hexagonal TaCuSe2 [P63mc] by DFT (PBEsol) → E_form -0.53 eV/atom